With r2SCAN+rVV10, we obtain for the ligand transfer F* + ZrCl4 → Cl* + ZrFCl3, which hands Cl to a top Zn atom (originally bonded to 4 F and 1 O) on fluorinated wurtzite ZnO(10-10) with 11.9 F/nm² (simulation cell with a 1.34 nm² cross-section parallel to the surface) (remark: other bonds change too; the surface is metastable, as it has a lower form) a ΔZPE of activation from the adsorbed state of -0.02 eV and a zero-point energy contribution to the adsorption energy prior to reaction of 0.05 eV.
With HSE06 ΔSCF on r2SCAN+rVV10 geometries, we obtain for an N atom (in C6H17HfN2O; bonded to 2 C and Hf; one of 2 alike) of the adsorbed product of the step O-Hf(NEtMe)3* + H2O → O-Hf(NEtMe)2(OH)* + HNEtMe (earlier: Hf(NEtMe)4 binds at O-H and loses NEtMe as HNEtMe) on hydroxylated monoclinic ZrO2(001) surface (7.5 bridging OH/nm²) (at a coverage of 0.93/nm²) (remark: its lab check passed, but had no case like this; the product may have lower forms) a binding energy Eb of the nitrogen 1s level with respect to the vacuum level of the surface without adsorbates (calibrated to one measured line) of 402.20 eV.
With ωB97M-V/SMD//B3LYP-D4, we obtain for the wet chemical oxidation of the Ge-Si bond in SiGe (cluster model GeH3-SiH3) by ClO⁻ in water (+3 explicit H2O, 1 M etchant, 1-step oxidation) (remark: this method missed its lab check; the change with temperature is unreliable; only the oxidant's O transfer was searched, and its Cl transfer may be much faster; ωB97M-V's barriers for Ge and SiGe are far above those from measured etch rates) a ΔG‡ at 80 °C (maximum rise in G from the reactants or any prior minimum) of 71.8 kJ/mol and a decadic logarithm of the Eyring–Polanyi rate per bond in s⁻¹ at 80 °C with etchant at 1 mol dm⁻³ of 2.2.
Calculations on an unsupported 6-cation-layer (111) slab cleaved from ferroelectric o-ZrO2 (Pca21) (polarization along c, 1×2 surface cell, positive and negative polar surfaces bearing 2 OH⁻ and 2 H⁺ respectively, Al-doped (2 on Zr sites, with 1 O vacancy, per 92 Å² cell), dopants in the surface cation layer on the negative side) with r2SCAN+rVV10 (remark: not checked against measurements; includes a lasting rearrangement of the host) yield an energy to dissolve Al from α-alumina, with the displaced host cations forming monoclinic ZrO2 of 0.585 eV per Al.
With a mean-field microkinetic model on r2SCAN+rVV10//rev-vdW-DF2 (worse than guessing on published processes), we obtain for thermal ALD of TaN on N-terminated ε-TaN(10-11) from TaBr5, then (CH3)3CNH2 (doses: 10 Pa for 2 s then 100 Pa for 10 s, with 5 s purges) (remark: this model missed its lab check; the model lacks some of a nitride's states, so a lack of growth may be false; no growth of TaN, with solid C favoured; that may be false, as this functional puts deposition too far uphill) a net number of N atoms deposited per unit area per cycle at 400 °C of -0.058 atoms/nm² and a net number of Ta atoms deposited per unit area per cycle at 400 °C of -0.058 atoms/nm².
With ωB97M-V/SMD//B3LYP-D4, we obtain for the second intermediate of the Si(NH2)3–N(CH3)SiH3 cluster (modelling SiCN) during hydrolytic cleavage of its Si–N bond in water (3 further explicit waters, in pure water, associative path; at this point: adduct) a Wiberg bond order between the central Si and the leaving N of 0.68, an IAO atomic charge on the departing N atom of -1.03 e and a WBI(Si–O, new bond) of 0.77.
Calculations on Cu substituting for Co at the coincidence interface of Si-terminated CoSi2(111) with bcc Ta(110) (one solute per 1.22 nm² of interface, lattice-matched at 5:8 surface cells with a 24.7° twist, mismatch strain of 0.5% and -1.5% taken up by Ta) with r²SCAN (remark: this method missed its lab check; an idealized interface, with no sites tried inside the Ta; the conductor would break within itself first) yield a Rice-Wang strengthening energy per solute atom (positive = strengthening, negative = embrittling), solute remaining on the CoSi2 surface of -0.63 eV and a ΔW_sep (solute on the CoSi2 fracture surface) of -0.08 J/m².
With HSE06, we obtain for the (Sr_La–Al_La) defect complex in A-lanthanum oxide (charge 0, spin 1/2, about C1 symmetry, nucleus: La with 7 O at 2.35 to 2.76 Å, 2.75 Å from the atom with the most spin) (remark: a lower, rearranged state exists; the isotropic part lacks core polarization) an isotropic part of the ¹³⁹La hyperfine tensor of -18.7 MHz and an anisotropic ¹³⁹La hyperfine coupling constant b (A∥ = a + 2b) of 0.45 MHz.
With r²SCAN, we obtain for Sr on La's site in rhombohedral LaAlO3 (space group R-3c) (charge -1, atom: O with 2 Al at 1.89 Å, 1 Sr at 2.58 Å and 3 La at 2.66 to 2.78 Å, 2.6 Å from the defect) a ground-state q_Bader(O) of -1.58 e and a change in O Bader charge relative to the perfect crystal of -0.03 e.
Calculations on an O atom (bonded to 3 Ga; 2.81 Å from the defect) at an O vacancy holding two H (charge +2; as one H on metal and a hydroxyl; the missing O was bonded to 3 Ga; nearest metals Ga at 1.9 Å, Ga at 2.3 Å, Ga at 2.5 Å, Ga at 2.7 Å and Ga at 2.9 Å) in amorphous form of Ga2O3 with r²SCAN (remark: such values missed their lab check; a learned potential made the glass) yield a ¹⁷O quadrupolar coupling constant C_Q of 5.00 MHz and an electric-field-gradient (EFG) asymmetry η of 0.84.
Calculations on the reaction N-H* + SiH3(NiPr2) → N-SiH3* + HNiPr2 (first ligand exchange) on aminated monoclinic HfO2(001), with 3.8 bridging NH2 and 3.8 bridging OH per nm² (calculated in a cell of 1.06 square nanometers) with r2SCAN+rVV10 (remark: charges from the smooth valence density) yield a transition-state Bader charge of the reacting hydrogen atom of 0.49 e and a transition-state Bader charge of the reacting silicon atom of 2.86 e.
Calculations on vacancy-compensated Gd-doped Pca2₁ ZrO2, Gd on 12.5% of cation sites and vacancies on 3.12% of O sites ((001) film, +2% biaxial strain, one Zr28Gd4O62 SQS) with LDA (remark: not checked against measurements; a more distorted form of the stress-free polar phase is lower) yield a tr(ε^S)/3 (static, relative) of 26.9, an out-of-plane static relative permittivity of the film, strain-clamped of 30.3, an average ion-clamped dielectric constant ε∞ of 5.30, a static relative permittivity εr along the long axis a at constant strain of 22.2, a static dielectric constant along b at fixed strain of 28.3 and an εcc(0) at fixed strain, c being the polar axis of 30.3.
Calculations on polar orthorhombic (Pca21) ZrO2 with Tm on 6.25% of the cation sites and compensating vacancies on 1.56% of the O sites (stress-free, one quasi-random Zr30Tm2O63 cell) with r²SCAN (remark: not checked against measurements) yield an a-axis length of 5.293 Å, a b-axis lattice parameter of 5.085 Å and a cell length c of 5.122 Å.
With r2SCAN+rVV10, we obtain for the band of the bend of NH bonded to two Si (mixed with the antisymmetric Si-N stretch of NH bonded to two Si; the 2nd highest in wavenumber of 3 such; one mode per cell) at the reacting site after the step N-H* + B2H6 → N-B2H5* + H2 on β-Si3N4(0001) with NH2 and NH coverages of 6.0 and 6.0 nm⁻² (cell covering 1.5 square nanometres) (remark: not checked against measurements; the product may have lower forms) an IR intensity per cell with the field normal to the surface of 11 km/mol.
With RPBE on r2SCAN geometries, we obtain for one impact of a neutral 25 eV Ar atom on Si(111), with one H on each top Si atom, after 7.8 exchanges per nm² of H for F (incident along the normal, aimed at a point 0.1 Å from the highest Si atom, on a line that passes 0.10 Å from F 1.6 Å above the top and 0.10 Å from Si at the top, slab at 0 K, at the moment of the greatest force on the projectile) (remark: not checked against measurements; one trajectory, not a mean) an E_pot relative to the resting slab plus the isolated projectile of 12.64 eV.
Calculations on missing N atom near the interface of a Si3N4 film on Si(111) (3-coordinated site (all Si) in amorphous Si3N4, 5.4 Å away from interface 1) with TASK (remark: one site in one model; one charge is only metastable; the defect moves or rebonds away from this site; the same calculation in HSE06 missed its lab check) yield an E(0/-1) − EV, with EV of Si of -0.69 eV.
With HSE06, we obtain for the (V_Si–P_Si) defect complex in 4H-silicon carbide (space group P6_3mc) (h and k Si sites, moment 3 μB for q = 0 and 2 μB for q = -1, metastable structure for q = 0) a mass-weighted displacement ΔQ between charge states 0 and -1 of 0.71 amu^½ Å and a largest shift in atomic position between the relaxed 0 and -1 charge states of 0.08 Å.
Calculations on the (F_O–Al_Ti) defect complex in anatase titanium dioxide (charge +1, spin 1/2, about C1 symmetry, nucleus: Al with 5 O at 1.84 to 1.94 Å and 1 F at 1.90 Å, part of the defect, 1.94 Å from the atom with the most spin) with HSE06 (remark: a lower, rearranged state exists; the isotropic part lacks core polarization) yield a ²⁷Al principal hyperfine constant Aii (smallest in magnitude) of -14.2 MHz, an intermediate-magnitude principal component of A(²⁷Al) of -17.6 MHz and a largest-magnitude principal component of A(²⁷Al) of -17.7 MHz.
Calculations on an O atom (bonded to 2 In and 1 Ga; 2.58 Å from the defect) at interstitial H (charge -1; as H on metal; nearest metals Zn at 1.6 Å, Ga at 1.8 Å, In at 2.8 Å, In at 3.1 Å and In at 3.3 Å) in amorphous phase of In-Ga-Zn-O with 2:1:2 cation stoichiometry with r²SCAN (remark: such values missed their lab check; a learned potential made the glass; usually not the lowest form at this charge) yield a ¹⁷O quadrupolar coupling constant C_Q of 5.55 MHz and an electric-field-gradient (EFG) asymmetry η of 0.35.
With r2SCAN+rVV10, we obtain for one N2 molecule in amorphous Na2Si2O5 network (site of lowest insertion energy in one supercell, nearest atom of the unperturbed glass 2.92 Å from its center, tightest contact N–Na 2.46 Å, thermal motion neglected) (remark: a learned potential made the glass; bonds of the glass change) a net Bader charge on the molecule of -0.03 e, a bond length r of the molecule of 1.111 Å, a maximum host-atom displacement of 1.44 Å and a distortion energy of the glass matrix of 0.05 eV.
Calculations on an In atom (bonded to 6 O; 2.63 Å from the defect) at interstitial H (charge +1; as a hydroxyl; nearest metals Ga at 2.4 Å, In at 2.6 Å, In at 2.7 Å, In at 3.4 Å and In at 3.6 Å) in amorphous indium gallium oxide with an atomic In:Ga ratio of 3:1 with r²SCAN (remark: such values missed their lab check, which had only other elements; a learned potential made the glass; the sign means little, as η is near 1) yield a quadrupole coupling constant C_Q of ¹¹⁵In of 231 MHz and an electric-field-gradient (EFG) asymmetry η of 0.90.
With DD-RSH-CAM, we obtain for the point defect Cl_Se in S3SeZn4 (space group P-43m) (ordered alloy) (remark: this method missed its lab check) a most positive stable charge state of 1 e.
With RPBE ΔSCF on r2SCAN+rVV10 geometries, we obtain for an F atom (bonded to 3 Ta of the surface; one of 3 alike) of reacted ClF3 (split into Cl (on Ta) and 3 × F (on Ta)) on clean Ta(110) (at a coverage of 0.81/nm²) (remark: not checked against measurements; other products may be lower) a ΔEB(F 1s) + Φ(adsorbate-free surface), relative to the average over 3 F bonded to Cl in gaseous ClF3 of -2.93 eV.
Calculations on Ni diffusion along the coincidence-site-lattice interface between Rh(111) and β-Si3N4(0001) (surface cell ratio 25:3, misorientation 30°, ε1 = 2% and ε2 = 2% in Si3N4) with RPBE (remark: the same calculation in r2SCAN missed its lab check; an idealized interface) yield a diffusion activation energy along [-101], including any defect formation of 2.51 eV, a diffusion activation energy along [1-21], including any defect formation of 2.51 eV, a minimum activation energy over directions, referenced to bulk diffusion of -0.69 eV and an activation energy in the easiest direction minus the bulk value, plus the segregation energy of -0.99 eV.